Calculated properties

antimony interstitial in amorphous Ta2N, initial guess: largest voids, structure relaxed, mean across sites
functional: r2SCAN
remark: a learned potential made the glass
Sb Bader charge in the transition state for the lowest-barrier migration hop: -0.98 e
Bader atomic volume of Sb at the saddle point of the lowest-barrier jump: 24.1 Å³
Sb magmom at the transition state of the easiest hop: 0.0 μB
minimum Sb–neighbour separation at the saddle point of the most facile hop: 2.60 Å

gas-phase reaction Sn(OMe)4 → SnH(OMe)3 + HCHO
functional: transition-state theory on PBE0-D3(BJ)
remark: not checked against measurements
lg(k∞/s⁻¹) at T = 200 °C: -9.6
lg(k∞/s⁻¹) at T = 300 °C: -5.6
lg(k∞/s⁻¹) at T = 400 °C: -2.7

the reaction AlCl2* → AlCl* + Cl* on Al-terminated Al3Ti(110)
functional: RPBE//rev-vdW-DF2
activation energy from the adsorbed reactant: 0.33 eV

bare W(110) surface, C atom (bonded to H, O and C, and to 2 W of the surface) of intact adsorbed MeCHO, adsorbate coverage of 0.88 per nm²
functional: PBEsol ΔSCF on r2SCAN+rVV10 geometries
remark: not checked against measurements
core-level C 1s binding-energy shift (relative to C bonded to H, O and C in gaseous MeCHO, after adding the adsorbate-free surface's work function): -3.26 eV

the reaction MoBr2* → MoBr* + Br* on Si-terminated tetragonal MoSi2(112) precovered with 12.1 O per nm², 1.24 nm² cell
functional: r2SCAN+rVV10//rev-vdW-DF2
remark: the same calculation in rev-vdW-DF2 missed its lab check on clean surfaces' barriers; the layer has a lower arrangement that the search missed; the saddle has no imaginary mode on a rigid slab; the surface itself rearranges; may include a further rebuilding of the surface
change in apparent activation energy relative to the clean surface, both measured from the gas phase: 2.13 eV

clean Si0.75Ge0.25(001)-(2×1) surface, pseudomorphically strained to Si (−1.0% strain), reaction AsH3(g) → AsH2* + H* (dissociative adsorption) at the two atoms of one dimer (bare Si and bare Si), 2.36 nm² surface cell
functional: transition-state theory on rev-vdW-DF2//r2SCAN+rVV10
remark: r2SCAN+rVV10 missed its lab check on barriers; one random arrangement of the alloy
log10 of the reaction rate per free site in s⁻¹ from the gas at 1 Torr and 400 °C: 3.6
log10 of the reaction rate per free site in s⁻¹ from the gas at 1 Torr and 600 °C: 3.4
log10 of the reaction rate per free site in s⁻¹ from the gas at 1 Torr and 800 °C: 3.3
log10 of the reaction rate per free site in s⁻¹ from the gas at 1 Torr and 1000 °C: 3.3
log10 of the rate coefficient in s⁻¹ for crossing the barrier out of the adsorbed state at 400 °C: 8.4
log10 of the rate coefficient in s⁻¹ for crossing the barrier out of the adsorbed state at 600 °C: 9.4

borophosphosilicate glass with a 3:2:14 molar ratio of boron to phosphorus to silicon (model composition Si28B6P4O75), reaction B-O + H2O → B-OH + H-O of one molecule with one B-O bond, at one 1.36 Å bond picked for a low transition state, with the attacked B bonded to 3 O, and the leaving O to 1 B and 1 Si at an angle of 160° to the bond, at the transition state
functional: r2SCAN+rVV10
remark: the glass is a bond-switching model
imaginary normal-mode frequency with the remainder of the glass matrix immobilized: 1100 cm-1
d(B–O) between the attacked and leaving atoms: 1.70 Å
B···O separation of the attacked centre and the guest molecule's O: 1.48 Å
O(molecule)–H(transferred) distance: 1.25 Å
leaving O–transferred H separation: 1.19 Å

bcc Ta, substitutional In impurity (InTa)
functional: RPBE
remark: the same calculation in PBEsol missed its lab check
trace of the relaxation volume tensor: 3.4 Å³
slope of the defect formation energy versus biaxial strain in the (110) plane (tensile positive): -39 meV/%
strain derivative of the defect formation energy under uniaxial tension along [100]: -10 meV/%

Si44N62H26 supercell representing amorphous SiN:H with 20 at% H, reaction Si-N + NH3 → Si-NH2 + H-N of one molecule with one Si-N bond, final state of the reaction at one typical site: 1.75 Å bond, attacked Si with 4 N neighbors, leaving N with 3 Si neighbors, angles to the bond 116° and 125°
functional: r2SCAN+rVV10
remark: the glass is a bond-switching model; the attacked bond doesn't fully break
net atomic charge on the attacked Si (Bader): 3.10 e
q_Bader(leaving N): -2.01 e
atoms-in-molecules (AIM) net charge of the molecule's nitrogen: -1.50 e
q_Bader(transferred H): 0.45 e

aqueous half-reaction [Fe(OH)(H2O)5]²⁺ + H⁺ + e⁻ ⇌ [Fe(H2O)6]²⁺
functional: ωB97M-V/SMD//B3LYP-D4 with no outer waters
remark: this method missed its lab check; the method's mean absolute error on like measurements is 0.49 V
standard reduction potential vs. SHE: 1.44 V

quartz (SiO2) in P3221, C at the O position adjacent to a K interstitial defect (C_O–K_i), charge state +2, C1 symmetry
functional: r2SCAN
d(C–O) at the defect: 1.524 Å
net spin magnetic moment: 1 μB

decomposition of surface-bound CH3CNC to surface-bound CH2CNC and hydrogen adatom on Ru(0001)
functional: r2SCAN+rVV10//rev-vdW-DF2
remark: the same calculation in rev-vdW-DF2 missed its lab check
activation energy from the adsorbed reactant: 0.38 eV

bare Ir(111), C atom (bonded to 3 H and N; one of 6 alike) of intact adsorbed SiH(NMe2)3, coverage 0.98 per nm²
functional: r2SCAN+rVV10
remark: at best metastable, as a reacted form is lower
shortest C–H bond length: 1.09 Å
length of the longest carbon–hydrogen bond: 1.10 Å
bond length d(C-N): 1.45 Å
height relative to the topmost heavy atom of the surface before adsorption: 3.3 Å

gaseous Si(CH2tBu)Cl3, name: trichloro(neopentyl)silane
functional: binary-encounter-Bethe (BEB) theory on Hartree-Fock orbitals with an ωB97M-V threshold
remark: not checked against measurements
electron-impact total ionization cross section (TICS) at 12 eV: 0.152 Å²
electron-impact total ionization cross section (TICS) at 15 eV: 1.88 Å²
electron-impact total ionization cross section (TICS) at 20 eV: 7.39 Å²
electron-impact total ionization cross section (TICS) at 30 eV: 15.6 Å²
electron-impact total ionization cross section (TICS) at 50 eV: 22.5 Å²
electron-impact total ionization cross section (TICS) at 70 eV: 24.0 Å²

amorphous In-Ga-Zn oxide (In:Ga:Zn = 5:1:6), O atom (bonded to 2 In and 1 Ga at 1.85 to 2.25 Å), defect-free, quenched sample 1
functional: HSE06 on r2SCAN geometries
remark: such values missed their lab check; a learned potential made the glass
¹⁷O QCC (C_Q): 4.92 MHz

gas-phase dissociative ionization e⁻ + MoO2Me → Mo(O)Me⁺ + O + 2 e⁻
functional: r2SCAN-D4//ωB97X-D3(BJ)
remark: not checked against measurements
thermochemical reaction threshold ΔE(0 K): 14.35 eV

Ge-doped polar orthorhombic Hf0.25Zr0.75O2 (Pca2₁) with Ge on 6.25% of cation sites, fully relaxed, single Zr23Hf7Ge2O64 SQS
functional: r2SCAN
remark: not checked against measurements
average high-frequency dielectric constant ε_∞: 4.90

cuprite Cu2O, Na at the Cu position (NaCu)
functional: HSE06
stable dopant charge state q (the only one): 0.00 e

a Si dangling bond (backed by two Si and one O) near the interface of Al2O3 on Si(001), 0.6 Å into the Si from interface 1, the upper (001) face of Si against Al2O3
functional: TASK
remark: one site in one model; shallow levels aren't counted
thermodynamically stable charge state with the Fermi level at the Si valence band maximum: 1 e
stable charge state at the Si CBM: -1 e

amorphous InGaZnO4, metal with a share of the trapped electrons at an O vacancy (charge 0)
functional: HSE06 on r2SCAN geometries
remark: such values missed their lab check; a learned potential made the glass; some sites may ionize in a larger cell; some sites include a lasting rearrangement of the glass
size of the quadrupole coupling C_Q of ⁷¹Ga (mean over the 7 sites where it's bonded to 4 O): 20.8 MHz

ordered Hf0.5Zr0.5O2 in P21, Ti at the Zr position (TiZr), alloy with ordered site occupancies
functional: HSE06
remark: this method missed its lab check on levels
ZPL position for hole capture by a center of charge -1: 3.67 eV
reorganisation energy λ for hole capture by a centre of charge -1: 1.10 eV
mean energy of the phonons coupled to hole capture by a centre of charge -1: 70 meV
lower-bound estimate of the Huang–Rhys parameter S for hole trapping in charge state -1: 15.7
classical barrier for nonradiative hole capture in charge state -1: 1.49 eV
emission peak energy for radiative hole capture in charge state -1: 2.57 eV

gaseous GeClI2, name: chlorodiiodogermyl radical
functional: ωB97X-D3(BJ)
Hirshfeld charge of the germanium atom: 0.26 e
Hirshfeld charge of the chlorine atom: -0.14 e
Hirshfeld net atomic charge on each iodine: -0.06 e
integrated spin density on the Ge atom (Hirshfeld partitioning): 0.51
integrated spin density on the Cl atom (Hirshfeld partitioning): 0.11
spin population (Hirshfeld) of each iodine atom: 0.19

an O vacancy near the interface of amorphous Al2O3 on amorphous SiO2, 5.4 Å into the amorphous Al2O3 from interface 2, at a site bonded to 2 Al, Fermi level at the VBM of amorphous Al2O3, against O2 molecules
functional: r2SCAN
remark: one site in one model; not checked against measurements
formation energy of the +1 charge state: 3.25 eV
formation energy of the 0 charge state: 6.00 eV

cleavage of the HfCl3–NH2 bond in gas-phase HfCl3(NH2)
functional: ωB97M-V//ωB97X-D3(BJ)
remark: not checked against measurements
bond dissociation energy at 0 K: 4.66 eV

clean β-Si3N4(0001) slab, surface Si atom (bonded to 3 N, and to C of the adsorbate; 0.1 Å below the adsorbate-free surface's top heavy atom) beside reacted CH4 (split into CH3 (on Si) and H (on N)), adsorbate coverage of 0.67 per nm²
functional: r2SCAN ΔSCF on r2SCAN+rVV10 geometries
remark: its lab check passed, but had no case like this; the surface is metastable, as it has a lower form; other products may be lower
Si 2p3/2 core-level binding energy (CLBE, from the surface's pre-adsorption vacuum level, aligned to one measured peak): 105.92 eV
silicon 2p3/2 core-electron binding energy shift (ΔCEBE) from the same level in the substrate: -0.89 eV
Si 2p3/2 core-level shift excluding final-state screening, relative to the same line of the substrate: -0.99 eV
screening component of the substrate-referenced silicon 2p3/2 binding-energy shift: 0.10 eV

gas-phase dissociation SiMe3(Me-amd) → SiMe2(Me-amd) + CH3, Me-amd: N,N'-dimethylacetamidinato
functional: ωB97M-V//ωB97X-D3(BJ)
remark: not checked against measurements
bond dissociation energy at 0 K: 3.60 eV

wurtzite GaN in P63mc, Be on Ga's site, net spin 1 μB at charge 0 and 0 μB at charge -1
functional: r2SCAN
remark: one charge would lose its carrier to a band; this level is far from its measurements; from an extrapolated curve; such barriers missed their lab check, and real ones can be far lower
hole capture barrier E_b (classical, CCD, initial charge state q = -1): 0.17 eV

RhSi in Pnma, P at the Rh position (PRh)
functional: RPBE
remark: not checked against measurements
formation energy relative to the most stable P site in the extreme Rh-rich limit, where a native defect has zero formation energy: 5.89 eV
formation energy relative to the most stable P site in the extreme Si-rich limit, where a native defect has zero formation energy: 0.21 eV
relative formation energy of P (most stable site = 0) at chemical potentials midway between the two limits: 3.05 eV

a-TiO2, one Ar atom, saddle-point configuration at one amorphous cell's Ti5O5 ring bottleneck, nearest atom 1.46 Å from the center in the gas-free matrix, minimum penetrant–matrix distance Ar–O 2.40 Å
functional: r2SCAN+rVV10
remark: a learned potential made the glass; bonds of the glass change; a lower path may be missing
QTAIM charge of Ar: -0.05 e
maximum atomic displacement of the glass: 1.15 Å
strain energy E_strain of the host glass: 1.81 eV

OH-terminated amorphous HfO2 (6.7 OH nm⁻²), surface O atom (bonded to 2 H and Hf; donating an H bond to O, donating an H bond to S; 0.3 Å above the adsorbate-free surface's top heavy atom) beside reacted SOCl2 (split into ClO2S (with O from the slab, on Hf) and Cl (on Hf)), adsorbate coverage of 0.84 per nm²
functional: HSE06 ΔSCF on r2SCAN+rVV10 geometries
remark: its lab check passed, but had no case like this; one small patch, and a learned potential made the glass; other products may be lower
O 1s core-level binding energy (CLBE, from the surface's pre-adsorption vacuum level, aligned to one measured peak): 538.40 eV
oxygen 1s core-electron binding energy shift (ΔCEBE) from the same level in the substrate: 4.05 eV

reaction Ta(N(CH3)2)* + H* → Ta* + HN(CH3)2* on Al-terminated Al3Ta(110)
functional: harmonic transition-state theory on r2SCAN+rVV10//rev-vdW-DF2
remark: the same calculation in rev-vdW-DF2 missed its lab check on barriers; the saddle is only one stage's, and another may be higher; DFT didn't follow the whole path
log10 of the forward rate constant in s⁻¹ at 200 °C, per site at unit coverages: -2.5
log10 of the forward rate constant in s⁻¹ at 300 °C, per site at unit coverages: 0.1
log10 of the forward rate constant in s⁻¹ at 400 °C, per site at unit coverages: 1.9
log10 of the site-normalized backward rate constant in s⁻¹ at unit coverages, 300 °C: 7.0

amorphous phase of In-Ga-Zn-O with 5:1:3 cation stoichiometry, O vacancy (charge +1; the missing O was bonded to 1 In, 1 Ga and 1 Zn; nearest metals Ga at 1.6 Å, Zn at 1.7 Å, In at 2.3 Å, Zn at 3.4 Å and In at 3.5 Å)
functional: HSE06 on r2SCAN geometries
remark: not checked against measurements; a learned potential made the glass; it may ionize in a larger cell; this form is never the stable one in HSE06
standard deviation of the complete electron paramagnetic resonance line shape from hyperfine coupling to indium, gallium and hydrogen nuclei: 49.8 mT
standard deviation of the full EPR spectrum due to In, Ga and H hyperfine splittings excluding the largest-contributing nucleus: 12.2 mT
spin PR (fraction of the ~170-atom supercell): 0.044